Within DFT (LDA), CsKRbLaI₆ (space group R3, no. 146) (remark: doubtful: it includes the strain energy of another functional's geometry) is found to have an alloy formation enthalpy from the R3 parent compounds CsRb₂LaI₆ and CsK₂LaI₆ of -1.187 meV atom⁻¹.